First-principles data

Formula & Symmetry & System & Functional & Remark & Result \\
\hline
alpha-Al2O3 & R-3c & Hf on Al's site, charge 0, spin 1/2, about C3 symmetry, nucleus: O with 3 Al at 1.84 to 2.00 Å and 1 Hf at 2.17 Å, 2.17 Å from the atom with the most spin, mean of 3 alike & HSE06 hybrid DFT & - & isotropic ¹⁷O hyperfine coupling a -12.9 MHz; axial ¹⁷O hyperfine coupling b (A∥ = a + 2b) -2.55 MHz; quadrupole coupling eQVzz/h of ¹⁷O 2.52 MHz; field-gradient asymmetry η 0.84; net spin on the atom (in its Voronoi cell) 0.029 electrons; net s spin on the atom (in its PAW sphere) 0.001 electrons \\
a-MoO3 vs. a-SiO2 substrate pair (the former modeling Mo native oxide with 4.1 OH/nm², the latter with 4.1 OH/nm²) & - & initial uptake of tricarbonyl(1,3-cyclohexadiene)ruthenium with no inhibitor, precursor at 10 Pa & transition-state theory on r2SCAN+rVV10 (no better than guessing on published processes) & this method missed its lab check on sticking probabilities; first steps on ideal surfaces, not a film's selectivity; one patch of a glass that a learned potential made; the limits are for a further step that takes 1 s or no time; the slab has a lower form; this approach missed its lab check on selectivity; uptake on SiO2 may be too low; uptake on oxidised Mo is rough & lower limit of log10 of the uptake rate on oxidised Mo over that on SiO2 (150 °C) -1.0; lower limit of log10 of the uptake rate on oxidised Mo over that on SiO2 (250 °C) -2.0; lower limit of log10 of the uptake rate on oxidised Mo over that on SiO2 (350 °C) -1.7; upper limit of log10 of the uptake rate on oxidised Mo over that on SiO2 (150 °C) 6.8; upper limit of log10 of the uptake rate on oxidised Mo over that on SiO2 (250 °C) 8.4; upper limit of log10 of the uptake rate on oxidised Mo over that on SiO2 (350 °C) 6.8 \\
AlN(10-10), with one NH2 on each top Al and one H on each top N, after adsorbing 2.2 HCl per nm² & - & 0.93 nm² cell & r2SCAN+rVV10 & - & shift of the vacuum level from the unmodified surface (against the potential deep in the slab) 1.23 eV \\
TaN & P-6m2, hexagonal & random distribution of H on the N sublattice, 11.8 per 100 lattice sites, or 24% of the N sites & r2SCAN on PBEsol geometries & many defects may have changed form on relaxing; not fully relaxed & rough share of the projected density of states at the Fermi level (on Ta) 94 %; rough share of the projected density of states at the Fermi level (on N) 6 %; rough share of the projected density of states at the Fermi level (on H) 0.0 % \\
monoclinic (P21/c) ZrO2 with Cr on 6.25% of the cation sites and compensating vacancies on 1.56% of the O sites & - & stress-free, one quasi-random Zr30Cr2O63 cell & HSE06 hybrid DFT & - & mean static permittivity (at fixed strain) 18.9; lowest principal static permittivity (at fixed strain) 16.2; middle principal static permittivity (at fixed strain) 19.4; highest principal static permittivity (at fixed strain) 21.1 \\
CH3C(CH)OH on Ru(0001) & - & - & rev-vdW-DF2 & - & net Bader charge on the adsorbate -0.45 e; work function change on adsorption (one adsorbate per 1.02 nm²) -0.78 eV; highest harmonic wavenumber of the adsorbate 3523 cm-1 \\
H interstitial in amorphous Ga-Zn-O (Ga:Zn = 1:5) & - & charge +1, as a hydroxyl whose O is bonded to Ga at 1.84 Å, Zn at 2.03 Å, with the next O 1.68 Å from H & r2SCAN meta-GGA & a learned potential made the glass; this method's wavenumbers just missed their lab check & harmonic O-H stretch wavenumber 3225 cm-1; O-H bond length 0.987 Å; Bader charge of H 0.62 e \\
gaseous MnH(CO)3 & - & name: tricarbonylhydridomanganese & ωB97X-D3(BJ) & a ground state's spin is unsure & lowest Hirshfeld spin population on one carbonyl ligand -0.06; highest Hirshfeld spin population on one carbonyl ligand 0.02 \\
vacuum-separated Hf0.5Zr0.5O2 (110) slab containing 8 cation layers and constructed from the monoclinic structure (space group P21/c) & - & Hf and Zr in alternate planes, at -1.5% biaxial strain, bare & HSE06 on r2SCAN+rVV10 geometries & not checked against measurements & surface energy (mean of both faces, relative to the equally strained crystal) 1.5 J/m2; energy relative to the bulk monoclinic (P21/c) phase without strain 454.7 meV per cation; energy of the equally strained crystal that it was cut from relative to the bulk monoclinic (P21/c) phase without strain 22.2 meV per cation; magnitude of the difference between its faces' vacuum levels 0.03 eV \\
adsorbed CHC on the (110) surface of tungsten & - & 1.14 nm² cell & optB88-vdW//rev-vdW-DF2 & - & mean formation energy per adsorbate (0.9 per nm², against CH4(g) and H2(g)) 0.81 eV; mean formation energy per adsorbate (1.8 per nm², against CH4(g) and H2(g)) 0.79 eV; mean formation energy per adsorbate (2.6 per nm², against CH4(g) and H2(g)) 0.75 eV; mean formation energy per adsorbate (3.5 per nm², against CH4(g) and H2(g)) 0.75 eV; mean formation energy per adsorbate (4.4 per nm², against CH4(g) and H2(g)) 0.91 eV; mean formation energy per adsorbate (5.3 per nm², against CH4(g) and H2(g)) 1.03 eV \\
SiCl2F2(a) → SiCl2F(a) + F(a) on the (110) face of CsCl-prototype RuSi terminated by both Ru and Si & - & - & harmonic transition-state theory on RPBE//rev-vdW-DF2 & DFT didn't follow the whole path & log10 of the backward rate constant in s⁻¹ (300 °C, per site at unit coverages) -0.7; log10 of the reaction probability per collision from the gas (300 °C) -17.1 \\
gaseous TiI(NMe2)3 & - & - & PBE0-D3(BJ) & - & dipole moment 4.21 D; HOMO energy -6.49 eV; calculated HOMO-LUMO gap 5.51 eV; zero-point energy 647.0 kJ/mol; standard entropy at 298 K 555 J/(mol K); harmonic wavenumber of the strongest infrared band 2986 cm-1 \\
V_Si near SiO2/4H-SiC on the polar (0001) and (000-1) faces & - & 0.7 Å into the 4H-SiC from interface 1, the Si face, (0001), of 4H-SiC against SiO2, at a site bonded to 3 C + 1 O & r2SCAN meta-GGA & one site in one model; the defect moves or rebonds away from this site; includes a wider rearrangement of the stack; not converged with the cell's size; the same calculation in HSE06 missed its lab check & transition level above valence band of 4H-SiC (0/-2) 1.64 eV \\
gaseous SnCl2(py) & - & name: dichloro(pyridine)tin & ωB97M-V without VV10//ωB97X-D3(BJ) & not checked against measurements & mean static electronic polarizability 20.3 Å³ \\
clean C54 TiSi2(001) surface & - & surface Ti atom (bonded to 8 Si, and to C of the adsorbate; level with the adsorbate-free surface's top heavy atom; one of 2 alike) beside intact adsorbed C2H4, coverage 0.64 per nm² & RPBE ΔSCF on r2SCAN+rVV10 geometries & its lab check passed, but had no case like this; the thin slab distorts; the surface is metastable, as it has a lower form & core-level Ti 2p3/2 binding-energy shift (relative to the substrate's own line) 0.36 eV \\
monoclinic HfO2 & P21/c & interstitial Cu, net spin 0 μB at charge +3 and 1 μB at charge +2 & HSE06 hybrid DFT & the host also self-traps holes; such barriers missed their lab check, and real ones can be far lower & classical capture barrier from the configuration-coordinate curves (hole capture at charge +2) 0.05 eV; Marcus capture barrier (hole capture at charge +2) 0.05 eV \\